m-HfO2(-111) chlorinated to 9.2 Cl per nm², reaction Hf(PEt3)2* + 4 Cl* → Hf vacancy + HfCl4(PEt3)2(g) at a top Hf atom (originally bonded to 4 O and 3 Cl), 1.31 nm^2 surface supercell / rev-vdW-DF2//r2SCAN+rVV10 (remark: not checked against measurements; crowded by its periodic images; includes the strain of a crowded layer; may include a rearrangement of the surface) / E_des of the etch product 1.82 eV
amorphous AlF3, reaction AlCl* + 2 F* → Al vacancy + AlF2Cl(g) at a top Al atom (originally bonded to 5 F), 1.39 nm² cell / HSE06-D3(BJ)//r2SCAN+rVV10 (remark: not checked against measurements; one site of one small amorphous model) / E_des of the etch product 3.85 eV